According to ωB97X-D3(BJ), the homogeneous gas reaction in which Si(CH2CH3)(CH3)3 and Zn(C2H5)2 swap ligands to yield Si(CH2CH3)2(CH3)2 and Zn(C2H5)(CH3) has a Si–C interatomic distance for the bond that reacts in the first reactant of 1.87 Å, a Mayer bond index for the Si-C bond that reacts in the first reactant of 1.13, a Hirshfeld partial charge on the Si atom of the first reactant of 0.38 e, a length of the zinc–carbon bond that reacts in the second reactant of 1.96 Å, a Mayer bond index for the Zn-C bond that reacts in the second reactant of 0.97 and a Hirshfeld charge on Zn in the second reactant of 0.48 e.